Simulation summary

crystal	symmetry	method	γ_surf [J/m^2]
(001) Mo₁₃C₁₀ surface	No. 44	PBEsol	1.62